crystal	space group	case	functional	remark	highest Γ-point phonon frequency [1/cm]
ordered CdSe₀.₂Te₀.₈	R3m, rhombohedral	-	PET-OMat-S (machine-learned potential)	without LO-TO splitting	172
YScIn₂N₄	Pm, monoclinic	-	PET-OMAD-S (machine-learned potential)	without LO-TO splitting	608
CoPt₃Ni₄Si₈	Pm, monoclinic	-	PET-OMat-S (machine-learned potential)	without LO-TO splitting	457
Ba₂SrTi₃O₉	P3m1, trigonal	-	rigid-ion Morse (force field)	doubtful; without LO-TO splitting	760
PdAl₂	Fm3̄m, cubic	-	DFT-r2SCAN	without LO-TO splitting	282
Cr₃FeAs₄	P2/m, monoclinic	-	PET-OMat-S (machine-learned potential)	without LO-TO splitting	284
ordered Sc₀.₇₅Al₀.₂₅N	Cmmm, orthorhombic	+0.8% (001) biaxial strain	PET-OMAD-S (machine-learned potential)	without LO-TO splitting	694
L12 TaIr₃	Pm3̄m, cubic	-	DFT (LDA)	without LO-TO splitting	187